DFT results

Within HSE06 hybrid DFT, interstitial H in amorphous In-Ga-Zn oxide (In:Ga:Zn = 1:4:1) (mean over 7 sites with 2 Ga around the site) (remark: a learned potential made the glass; not checked against measurements; in r2SCAN it would probably ionise first at some sites) is found to have a lowest single-hop barrier (charge -1, H moves among the metals) of 0.84 eV. Within HSE06 (relaxed in HSE06), interstitial H in amorphous InGaZnO4 of low density (5.24 g/cm³) (mean over sites) (remark: a learned potential made the glass; not checked against measurements; in r2SCAN it would probably ionise first at some sites; a larger cell would probably lower r2SCAN's barrier at some sites) is found to have a lowest single-hop barrier (charge -1, from H on metal to a hydroxyl) of 1.16 eV. an interstitial H₂ molecule in amorphous In-Ga-Zn oxide (In:Ga:Zn = 4:1:1) (mean over sites beside voids) was studied in DD-PBE0 (remark: a learned potential made the glass; not checked against measurements), where its lowest single-hop barrier (charge 0, from H2 to one H on metal and a hydroxyl) equals 0.53 eV and its lowest single-hop barrier (charge 0, H2 moves to another place) equals 0.95 eV. Within HSE06 hybrid DFT, H interstitial in amorphous In-Ga-Zn-O (In:Ga:Zn = 2:1:3) (5-site average, 2 Zn around the site) (remark: a learned potential made the glass; not checked against measurements; in r2SCAN it would probably ionise first at some sites) is found to have a lowest single-hop barrier (charge -1, H moves among the metals) of 0.86 eV. Within HSE06 hybrid DFT, an O vacancy holding two H in amorphous In-Ga-Zn oxide (In:Ga:Zn = 3:1:2) (mean over sites) (remark: a learned potential made the glass; not checked against measurements; in r2SCAN it would probably ionise first at some sites) is found to have a lowest single-hop barrier (charge 0, H moves among the metals) of 0.71 eV. Within HSE06 hybrid DFT, interstitial H in amorphous In-Ga-Zn oxide (In:Ga:Zn = 1:3:2) (mean over 3 sites with 1 Ga + 2 Zn around the hydroxyl's O) (remark: a learned potential made the glass; not checked against measurements) is found to have a lowest single-hop barrier (charge +1, the proton moves to another O) of 0.73 eV. two H at a single O vacancy site in amorphous In Ga Zn oxide with In, Ga and Zn in the atomic ratio 2:3:1 (mean of the values at the individual sites) was studied in DD-PBE0 (remark: a learned potential made the glass; not checked against measurements), where its lowest single-hop barrier (charge 0, from two H on metals to one H on metal and a hydroxyl) equals 1.48 eV. Within HSE06 hybrid DFT, an interstitial H2 molecule in amorphous In-Zn oxide (In:Zn = 2:1) (mean over sites beside voids) (remark: a learned potential made the glass; not checked against measurements; only 4 of 8 sites gave a value) is found to have a lowest single-hop barrier (charge 0, from one H on metal and a hydroxyl to H2) of 0.70 eV, a lowest single-hop barrier (charge 0, from H2 to one H on metal and a hydroxyl) of 0.52 eV and a lowest single-hop barrier (charge 0, H2 moves to another place) of 0.87 eV. an O vacancy in amorphous In-Ga-Zn oxide (In:Ga:Zn = 3:2:1) (mean over sites) was studied in DD-PBE0 (remark: a learned potential made the glass; not checked against measurements; only 14 of 32 sites gave a value; in r2SCAN it would probably ionise first at most sites; a larger cell would probably lower r2SCAN's barrier at most sites), where its lowest single-hop barrier (charge 0, the vacancy moves) equals 1.56 eV. an O vacancy holding one H in amorphous In-Zn oxide (In:Zn = 1:1) (mean of the values at the individual sites) was studied in HISS (remark: a learned potential made the glass; not checked against measurements; in r2SCAN it would probably ionise first at some sites), where its lowest single-hop barrier (charge +1, from H on metal to a hydroxyl) equals 1.44 eV. Within HSE06 hybrid DFT, amorphous indium gallium oxide (In:Ga = 2:1 in atomic ratio) with interstitial hydrogen (mean of the values at the individual sites) (remark: a learned potential made the glass; not checked against measurements; in r2SCAN it would probably ionise first at some sites) is found to have a lowest single-hop barrier (charge -1, H moves among the metals) of 0.80 eV. Within HSE06 hybrid DFT, an O vacancy occupied by a single H atom in amorphous In-Ga-Zn-O (In:Ga:Zn = 10:1:1) (5-site average, 3 In around the site) (remark: a learned potential made the glass; not checked against measurements; in r2SCAN it would probably ionise first at some sites) is found to have a lowest single-hop barrier (charge +1, from H on metal to a hydroxyl) of 1.04 eV and a lowest single-hop barrier (charge +1, H moves among the metals) of 1.83 eV. Within DD-PBE0, an O vacancy holding two H in amorphous Ga-Zn oxide (Ga:Zn = 1:5) (mean of the values at the individual sites) (remark: a learned potential made the glass; not checked against measurements) is found to have a lowest single-hop barrier (charge 0, H moves among the metals) of 0.70 eV, a lowest single-hop barrier (charge 0, from two H on metals to one H on metal and a hydroxyl) of 2.03 eV and a lowest single-hop barrier (charge 0, from two H on metals to H2) of 1.97 eV. amorphous gallium zinc oxide (Ga:Zn = 5:1 in atomic ratio) with interstitial hydrogen (mean over 20 sites with 2 Ga around the hydroxyl's O) was studied in HSE06 hybrid DFT (remark: a learned potential made the glass; not checked against measurements), where its lowest single-hop barrier (charge +1, the proton moves to another O) equals 0.69 eV. Within HSE06 hybrid DFT, interstitial H in amorphous In-Ga oxide (In:Ga = 1:5) (mean over 8 sites with 1 In + 1 Ga around the site) (remark: a learned potential made the glass; not checked against measurements; a larger cell would probably lower r2SCAN's barrier at some sites) is found to have a lowest single-hop barrier (charge -1, from H on metal to a hydroxyl) of 1.08 eV. an O vacancy holding two H in amorphous In-Zn oxide (In:Zn = 1:2) (mean of the values at the individual sites) was studied in HISS (remark: a learned potential made the glass; not checked against measurements; a larger cell would probably lower r2SCAN's barrier at some sites), where its lowest single-hop barrier (charge 0, from two H on metals to H2) equals 1.51 eV and its lowest single-hop barrier (charge 0, from two H on metals to one H on metal and a hydroxyl) equals 1.36 eV.